First-principles data

Formula & Symmetry & Case & Theory & Result \\
\hline
L10 PdCd & - & spin-orbit: if heavy & DFT-r2SCAN & intrinsic (phonon-limited) resistivity along the easy transport direction at 300 K 2.21 micro-ohm cm; ratio of the resistivity along the least conductive direction to that along the most conductive 1.95; phonon-limited resistivity at 77 K from the Ziman formula (r2SCAN, including any spin-orbit correction) 0.65 micro-ohm cm; relative increase in electron-phonon resistivity with temperature at 300 K in r²SCAN (spin-orbit correction included, if any) 0.347 % per K; electron transport relaxation time τ$_{tr}$ at 300 K (Drude model, r2SCAN, incl. any SOC correction) 29.1 fs; ω$_p$ (r2SCAN + SOC correction, if any) 7.17 eV \\
Cu2CdGeO4 & Pmn21 & (010) surface & DFT-r2SCAN & electron work function 4.50 eV \\
Sr$_4$PtAs$_2$ & I$\bar{4}$2d & temperature: 300 & DFT-r2SCAN & LTC in the direction of easiest heat flow at 300 K from the phonon Boltzmann equation at the r2SCAN level 1.20 W/m-K; κ$_L$ (avg., isotopically pure, 300 K, r2SCAN-BTE) 1.07 W/m-K; 4-phonon to total scattering rate ratio for heat-carrying modes (phonon BTE, r2SCAN, 300 K) 10.2 %; cutoff MFP giving half of the total lattice thermal conductivity at 300 K by the BTE with the r2SCAN meta-GGA 5.6 nm; r2SCAN phonon thermal conductivity in the a direction at 300 K from Boltzmann transport theory 1.00 W/m-K; κ$_{lat}$,b (300 K, BTE, r2SCAN) 1.00 W/m-K \\
Cu$_3$Au$_3$Ta$_2$Te$_8$ & R3m & temperature: 300 & Boltzmann equation in r²SCAN & isotropic average of the lattice thermal conductivity tensor at 300 K (Boltzmann transport, r2SCAN meta-GGA) 1.77 W/m-K; lowest directional κ$_L$ at 300 K (r2SCAN, phonon BTE) 1.77 W/m-K; κ$_L$ anisotropy (max/min) at 300 K from the r²SCAN phonon BTE 1.01; ⟨Γ/ω⟩ (phonon BTE, r2SCAN, 300 K) 2.61 %; ratio of coherence conductivity κ$_c$ to total lattice thermal conductivity κ$_L$ at 300 K (BTE with the r2SCAN functional) 2.86 % \\
YCrO4 & I41/a & - & DFT-r2SCAN & calculated density 4.84 g/cm³; decomposition energy ΔE$_d$ (compound minus competing phases) 12 meV atom⁻¹; cohesive energy 5.99 eV/atom \\
FrLuO$_2$ & Pbca & - & r²SCAN+rVV10 & V/N 22.7 A^3/atom \\
Bi$_4$WO$_8$Te & Ima2 & - & Meep, on r²SCAN with the gap of HSE06 & wire-grid polarisation extinction ratio for 248 nm light 46.0 dB; wire-grid transmission for the passed polarisation at 248 nm 41 % \\
CdGa$_2$SnP$_4$ & I$\bar{4}$2m & - & HSE06+D3 & calculated minimum direct band gap 1.86 eV; calculated E$_g$^SOC 1.83 eV; calculated density 4.67 g/cm³; decomposition energy ΔE$_d$ (compound minus competing phases) 27 meV atom⁻¹ \\